Computed values

1. the first intermediate in the aqueous cleavage of the Al-N bond of AlCl2(H2O)-NHAl(OH)2(H2O) (a cluster model of AlN) by HF2⁻, 3 further explicit waters, etchant at 1 mol/L, a path on which the metal first binds the new group; at this point: with the bond whole and a new group other than water on the metal: B3LYP-D4/C-PCM length of the Al–N bond to the leaving group 2.015 angstrom, new-bond length d(Al–F) 1.799 angstrom, angle of the new bond relative to the bond to the leaving group 93 degrees
2. the gas-phase protolysis Al(CH3)2(NH2) + NH3 → Al(CH3)(NH2)2 + CH4: ωB97X-D3(BJ) length of the new aluminum–nitrogen bond in the first reaction product 1.78 angstrom, Mayer bond order of the first product's new aluminum–nitrogen bond 1.17, Hirshfeld atomic charge of aluminum in product 1 0.58 e, interatomic distance R(H-C) of the newly created bond in the second product 1.10 angstrom, H–C Mayer bond order in the second product (new bond) 1.00
3. gas-phase ligand metathesis Al(N(CH3)2)3 + Si2H6 → AlH(N(CH3)2)2 + CH3N(CH3)SiH2SiH3: ωB97X-D3(BJ) reacting Al-N bond length in reactant 1 1.78 angstrom, MBO(Al–N) for the reacting bond in the first reactant 1.11, Hirshfeld partial charge on the Al atom of the first reactant 0.58 e, r(Si-H) for the reacting bond of reactant 2 1.49 angstrom, second-reactant Mayer bond order for the Si–H bond that undergoes reaction 0.95, Hirshfeld atomic charge of Si at the reaction center in reactant 2 0.2 e
4. reactant complex of the gas-phase ligand exchange Mo(N(CH3)2)4 + AlCl3 → Mo(N(CH3)2)3Cl + Al(N(CH3)2)Cl2, calculated as a singlet: ωB97X-V (remark: spin-contaminated) Al–N separation for the bond created by the reaction 1.92 angstrom, MBO(Al–N) for the bond formed during the reaction 0.68
5. AlN model cluster Al(OH)2(H2O)-NH2 at the second transition state of its aluminum–nitrogen bond scission by H3PO4 in aqueous medium, 3 further explicit waters, etchant at 1 mol/L, a path on which the metal first binds the new group; at this point: Al-N breaks and H transfer: B3LYP-D4/C-PCM length of the Al–N bond to the leaving group 2.905 angstrom, imag. freq. (abs. value) 193 1/cm